rev-vdW-DF2 predicts that the band of the rock of CH3 bonded to N (the 4th highest in wavenumber of 5 such; 4 modes per cell) at the reacting site after the step O-H* + SiMe2(NMe2)2 → O-SiMe(NMe2)2* + CH4 on α-cristobalite SiO2(101) with 4.9 single silanols per nm² (1.6 nm² cell) (remark: such values missed their lab check in r2SCAN+rVV10; the product may have lower forms) has an intensity-weighted band centre (harmonic) of 1072 cm-1.
ωB97X-D3(BJ) gives gaseous FeH2⁻ (quartet, anion of: iron dihydride) a harmonic frequency ω_1 (of 4 modes, lowest first) of 495 cm-1, a harmonic frequency ω_2 (of 4 modes, lowest first) of 495 cm-1, a harmonic frequency ω_3 (of 4 modes, lowest first) of 1366 cm-1 and a harmonic frequency ω_4 (of 4 modes, lowest first) of 1507 cm-1.